- the reactant complex of the gas-phase ligand exchange SnH(CH3)3 + BH3 → SnH2(CH3)2 + BH2CH3, singlet: ωB97X-D3(BJ) entropy change from the isolated reactants at 298 K and 1 bar -126.1 J/(mol K), additional inter-reactant Sn–B bond distance 2.47 angstrom, Mayer bond index of the additional Sn–B bond joining the two reactants 0.31, additional inter-reactant H–B bond distance 1.29 angstrom, Mayer bond index of the additional H–B bond joining the two reactants 0.58, total Hirshfeld charge of the reactant 1 fragment 0.31 e
- the product complex of the gas-phase silylation InCl3 + Si2Cl6 → In(SiCl3)Cl2 + SiCl4, singlet: ωB97X-D3(BJ) entropy change from the isolated reactants at 298 K and 1 bar -156.6 J/(mol K), total Hirshfeld charge of the reactant 1 fragment -0.15 e
- pre-reaction adduct of MoO$_{2}$F$_{2}$ and CH$_{3}$CH(CH$_{3}$)OH on the gas-phase protolysis path yielding MoO$_{2}$(CH$_{3}$CH(CH$_{3}$)O)F + HF, spin multiplicity 1: ωB97X-D3(BJ) entropy change from the isolated reactants at 298 K and 1 bar -173.9 J/(mol K), total Hirshfeld charge of the reactant 1 fragment -0.23 e
- the product complex of the gas-phase ligand exchange Pt(MeCp)(CH3)3 + Al(C2H5)3 → Pt(C2H5)(MeCp)(CH3)2 + Al(C2H5)2(CH3), singlet: ωB97X-D3(BJ) entropy change from the isolated reactants at 298 K and 1 bar -218.6 J/(mol K), total Hirshfeld charge of the reactant 1 fragment 0.08 e